Computed values

amorphous In-Ga-O with In:Ga = 3:1, O atom (neighbours Ga at 1.84 Å (which has 4 O), In at 2.10 Å (6 O), In at 2.17 Å (6 O); 2.51 Å from the defect) at an O vacancy (charge 0; the missing O was bonded to 1 In and 2 Ga; nearest metals Ga at 1.5 Å, In at 1.9 Å, Ga at 2.4 Å, Ga at 2.7 Å and Ga at 3.5 Å) by HSE06 ΔSCF on r2SCAN geometries (remark: not checked against measurements; a learned potential made the glass) → ΔBE(O 1s) relative to the O mean in the defect-free film -0.57 eV
amorphous In-Ga-Zn oxide (In:Ga:Zn = 3:1:1), O atom (neighbours In at 2.05 Å (which has 5 O), In at 2.25 Å (5 O), In at 2.27 Å (5 O), In at 2.32 Å (6 O)), defect-free, quenched sample 1 by LAK ΔSCF on r2SCAN geometries (remark: not checked against measurements; a learned potential made the glass) → ΔBE(O 1s) relative to the O mean in the defect-free film -0.01 eV
a-In–Ga–Zn–O with cation ratio In:Ga:Zn = 3:1:2, O atom (neighbours Ga at 1.90 Å (which has 4 O), Zn at 2.11 Å (4 O), In at 2.25 Å (5 O), In at 2.26 Å (6 O); 2.52 Å from the defect) at an O vacancy holding one H (charge -1; as H on metal; the missing O was bonded to 2 In, 1 Ga and 1 Zn; nearest metals Zn at 1.9 Å, Ga at 2.0 Å, In at 2.1 Å, In at 2.4 Å and Ga at 3.4 Å) by HSE06 ΔSCF on r2SCAN geometries (remark: not checked against measurements; a learned potential made the glass; it may ionize in a larger cell; metals trap two of the electrons, and in HSE06 such forms are almost never as stable as charge +1; without the cell's charged background, about 0.2 eV higher per unit of positive charge) → ΔBE(O 1s) relative to the O mean in the defect-free film 0.71 eV
amorphous InGaZnO4 (cooled at 270 K/ps), O atom (neighbours Ga at 1.83 Å (which has 4 O), Ga at 1.85 Å (4 O), In at 2.30 Å (3 O); 2.96 Å from the defect) at an O vacancy holding one H (charge -1; as H on metal; the missing O was bonded to 2 In and 1 Zn; nearest metals In at 1.9 Å, In at 2.0 Å, In at 2.6 Å, Ga at 3.2 Å and Ga at 3.3 Å) by r2SCAN ΔSCF (remark: not checked against measurements; a learned potential made the glass; metals trap two of the electrons, and in HSE06 such forms are almost never as stable as charge +1; includes a lasting rearrangement of the glass; without the cell's charged background, about 0.2 eV higher per unit of positive charge) → ΔBE(O 1s) relative to the O mean in the defect-free film 0.28 eV